r2SCAN on HSE06 geometries gives Al-site Sn in AlN (charge 0, spin 1/2, about Cs symmetry, nucleus: N with 3 Al at 1.89 to 1.91 Å and 1 Sn at 2.10 Å, 2.1 Å from the atom with the most spin) (remark: this charge is never the stable one; in a test radical the isotropic part was over 25% off the all-electron value) an isotropic ¹⁴N hyperfine coupling a of 11.9 MHz and an axial ¹⁴N hyperfine coupling b (A∥ = a + 2b) of 0.64 MHz. DD-r2SCAN gives N-site O paired with B-site Be in c-BN (in its lowest form at each charge) (remark: not checked against measurements) a relaxation volume (charge 0) of 2.2 Å³, a slope of the formation energy with tensile biaxial strain in the (001) plane (charge 0) of -89 meV/%, a slope of the formation energy with tensile strain under uniaxial stress along [110] (charge 0, minimum over orientations) of -51 meV/% and a slope of the formation energy with tensile strain under uniaxial stress along [110] (charge 0, maximum over orientations) of -40 meV/%. r2SCAN+rVV10 gives P42/nmc-phase Hf0.75Zr0.25O2 whose cation sites are 12.5% Y and whose O sites are 3.12% vacant, the vacancies compensating the dopant (stress-free, one quasi-random Hf21Zr7Y4O62 cell) (remark: not checked against measurements) a Hill bulk modulus of 205 GPa and a Hill shear modulus of 70 GPa. ωB97M-V//r2SCAN+rVV10 gives Cl2 on bare C-type (bixbyite) In2O3(111) (coverage 0.56 per nm², reacted: split into Cl (on O) and Cl (on In), 1 Cl-Cl bond opened) (remark: not checked against measurements; other products may be lower) a reactive adsorption energy from the gas (negative if exothermic) of -2.09 eV.